hydroxylated α-Al2O3(0001), with 15.3 bridging OH per nm², ordered monolayer of the silanetriol C12H28O3Si (O-H* + R-Si(OH)3 → O-Si(OH)2R* + H2O, R = dodecyl), 5.11 molecules per nm², 1 per cell | rev-vdW-DF2 (remark: this kind of calculation missed its lab check; the silanes aren't cross-linked) | adlayer thickness from the outermost atom of the uncoated surface to that of the adsorbates, disregarding hydrogen: 17.4 Å
CH2CHCHC adsorbed on Si-terminated C54-TiSi2(111) | rev-vdW-DF2 (remark: the surface itself rearranges) | net charge of the adsorbed species by Bader analysis: -2.32 e | work function shift on adsorption at 1 adsorbate per 1.36 nm²: -0.24 eV | largest harmonic frequency of the adsorbed species: 3043 cm-1